Calculated properties

compound; space group; functional; remark; result
ZrTiSe2S4; Pm; rVV10; -; "m_h* (harmonic average over directions) 0.396 m_0; arithmetic mean of the Voigt and Reuss shear moduli 23.35 GPa; Hill Young's modulus E_H 59.02 GPa; maximum zone-centre vibrational frequency of the computational cell 527.6 1/cm; excess enthalpy over a mechanical mixture of Pm ZrTiS6 and Pm ZrTiSe6 19.69 meV atom⁻¹; polycrystalline Poisson's ratio ν (Hill average) 0.264"
In4AlP3As2; R3m; r2SCAN meta-GGA; -; m_h* (harmonic average over directions) 0.157 m_0
CsKAgAs; Ama2; HLE16; doubtful; m_h* (harmonic average over directions) 3.687 m_0
barium indate (Ba2In2O5); I-42m; DFT (PBEsol); -; "m_h* (harmonic average over directions) 1.988 m_0; arithmetic mean of the Voigt and Reuss shear moduli 31.82 GPa; Hill Young's modulus E_H 86.11 GPa; single-crystal elastic constant C11 146.8 GPa; single-crystal elastic constant C12 61.88 GPa; single-crystal elastic constant C13 86.33 GPa"
MnSbO2I; P2_1/m; DFT-LDA; not the ground state; "m_h* (harmonic average over directions) 1.506 m_0; maximum local spin moment 4.709 μ_B"
aluminum monoxycarbide (Al2CO); P-4m2; r2SCAN meta-GGA; -; "m_h* (harmonic average over directions) 0.698 m_0; energy per atom referenced to the R-3m structure 19.03 meV atom⁻¹"
Sc5InN6; Pmmm; DFT (PBEsol); -; "m_h* (harmonic average over directions) 0.408 m_0; arithmetic mean of the Voigt and Reuss shear moduli 146.4 GPa; Hill Young's modulus E_H 355.4 GPa; polycrystalline Poisson's ratio ν (Hill average) 0.214; longitudinal wave speed c_L in a polycrystal 8.839 km/s"
Na2SrPbBr6; R3; TASK; doubtful; m_h* (harmonic average over directions) 3.128 m_0